Computed values

## Ba3ScUS6 [R-3c]
r²SCAN+rVV10 results
site moments (Sc): 0.09 μB
site moments (U): 2.47 μB

## US4I [P-1]
r²SCAN+rVV10 results
energy of formation: -0.9 eV per atom